r2SCAN+rVV10 run on Ca2Pd2Ge (space group Cmce), (010) surface plane finished: E_surf = 0.97 J/m^2
r2SCAN meta-GGA run on Nb2SiB2 (space group Pmmn), (001) surface plane (remark: on (001), nearest to Si) finished: kinetic barrier to dissociative adsorption of H2O gas with the r2SCAN meta-GGA = 0.27 eV, H2O dissociation barrier relative to the adsorbed molecule at the r2SCAN level = 0.39 eV, r2SCAN TS energy for H2O dissociation relative to the gas-phase molecule and clean surface = 0.27 eV
r2SCAN meta-GGA run on Li8MgNi (space group P4mm), (110) surface plane finished: E_surf = 0.60 J/m^2
r2SCAN meta-GGA run on KPd4As2 (space group R-3m) finished: ρ_calc = 7.27 g/cm3, ΔE vs. competing phases = 36 meV/atom, energy of cohesion = 3.70 eV/atom, N(E_F) = 0.56 per eV per atom
r2SCAN meta-GGA run on La2AlRuO6 (space group P2_1/c) finished: E_f = -2.98 eV/atom
r2SCAN+rVV10 run on Pb2Bi2O4Te (space group I4/mmm) finished: shear modulus = 29 GPa, elastic modulus (E) = 74 GPa
rev-vdW-DF2 run on K2Zr3Te4 (space group R3m) finished: energy per unit area required to peel a layer from the bulk = 31.1 meV Å⁻²
r2SCAN+rVV10 run on AlRh2S4 (space group C2/m) finished: V/N = 16.3 A^3/atom
r2SCAN meta-GGA run on potassium fluorotrioxochromate(VI) (space group P1) finished: ρ_calc = 2.73 g/cm3, ΔE vs. competing phases = -2 meV/atom, energy of cohesion = 4.48 eV/atom; vs experiment: KCrO3F (tetragonal, I41/a): density 2.66 g/cm³ (single crystal)
HSEsol run on TlBa6Lu2Ta3O18 (space group I4/m) finished: V/N = 14.4 A^3/atom
DD-RSH-CAM run on CsZn2AlTe4 (space group C222_1) finished: calculated E_g (DD-RSH-CAM) = 2.49 eV
DFT-LDA run on Ru3Zn (space group Pmma) finished: shear modulus = 121 GPa, elastic modulus (E) = 317 GPa
an optimally tuned hybrid (PBE-based) run on half-Heusler TaIrSn finished: short-range HFX fraction α_SR (tuned) = 13.8 %, second central moment of the Wannier function used in the tuning procedure = 5.50 Å²
HSE06+D3 run on CsMgAs (space group P4/nmm) finished: calculated smallest direct band-gap energy E_g,dir = 1.83 eV, calculated fundamental gap including spin–orbit effects = 1.63 eV, ρ_calc = 4.51 g/cm3, ΔE vs. competing phases = -177 meV/atom
r2SCAN+rVV10 run on Al2SnS4 (space group P4_32_12) finished: compression modulus = 27 GPa
r2SCAN meta-GGA run on Rb4NaSnWO3F9 (space group R3m) finished: E_f = -2.87 eV/atom
r2SCAN meta-GGA run on WNiB2 (space group Cmcm) finished: compression modulus = 329 GPa
HSE06 hybrid DFT run on AlSiO2(AsO4) (space group P2_12_12_1) finished: calculated smallest direct band-gap energy E_g,dir = 6.46 eV
r2SCAN+rVV10 run on Sn2TeSe (space group P21/c) finished: ρ_calc = 6.16 g/cm3, ΔE vs. competing phases = 17 meV/atom, energy of cohesion = 3.37 eV/atom
r2SCAN meta-GGA run on Sc2ZrGa (space group Pnma) finished: E_f = -0.32 eV/atom
HSE06 hybrid DFT run on AgMg2AlS4 (space group I-4) finished: calculated smallest direct band-gap energy E_g,dir = 3.54 eV
r2SCAN meta-GGA run on RbHf8Nb3N12 (space group P-6m2) finished: shear modulus = 131 GPa, elastic modulus (E) = 332 GPa
HSE06 hybrid DFT run on Cu3WAsSe3 (space group Pma2) finished: calculated VBM–CBM gap = 1.40 eV
a search for surface states (r2SCAN+rVV10) run on Mg2Be6Te3Se5 (space group P1) (remark: may differ on a face or cut of like energy) finished: calculated extension of empty surface states into the gap from the conduction band edge = 0.08 eV, calculated intrusion of filled surface bands into the bulk gap = 0.00 eV, calculated portion of the bandgap spanned by surface states = 0.08 eV
r2SCAN meta-GGA run on hcp elemental gadolinium (space group P6_3/mmc) finished: ρ_calc = 7.68 g/cm3, ΔE vs. competing phases = 0 meV/atom, N(E_F) = 0.56 per eV per atom; vs experiment: density 7.95 g/cm³ (298 K)
r2SCAN meta-GGA run on SrCa2CdO4 (space group R-3m) finished: ρ_calc = 4.98 g/cm3, ΔE vs. competing phases = 25 meV/atom, energy of cohesion = 4.95 eV/atom
vdW-DF-cx run on MoAs23Te12Se24 (space group Pm) (remark: the magnetic order is undecided) finished: maximum on-site magnetic moment = 1.69 μB, magnetization = 0.02 T, unsigned degree of spin polarisation at E_F = 37 %
r2SCAN+U run on Ba3NiO4 (space group R-3) finished: V/N = 18.5 A^3/atom
r2SCAN+rVV10 run on PdP4F12 (space group I-43m), (100) surface plane finished: E_surf = 0.12 J/m^2
r2SCAN meta-GGA run on half-Heusler ThPtSn, (111) surface plane finished: E_surf = 1.49 J/m^2
r2SCAN meta-GGA run on Ni20Sn2GeB6 (space group Fm-3m), (311) surface, no spin finished: work function φ = 4.89 eV
r2SCAN+U run on Ni9Rh2O12 (space group C2/m), (021) surface plane finished: E_surf = 1.82 J/m^2